DFT results

According to PET-MAD-S 1.6 (machine-learned potential), YAlN2 (R-3m, #166) has a bulk modulus B of 185 GPa.
According to MACE-MPA-0 (machine-learned potential), Mn2ZrPbO6 (R3) has an average volume per atom of 12.8 Å3/atom.